Calculated properties

With DFT-r2SCAN, we obtain for O vacancy in the vicinity of the a-InGaZnO₄/a-SiO₂ interface (model no. 2) (depth in a-InGaZnO₄ = 6.6 Å, relative to interface 1) (remark: one site in one model; one charge is only metastable; the defect moves or rebonds away from this site; a lower structure may be missing; the same calculation in HSE06 missed its lab check) a defect level (+2/+1) above E_V of a-InGaZnO₄ of 4.55 eV and a defect level (+2/0) above E_V of a-InGaZnO₄ of 2.84 eV.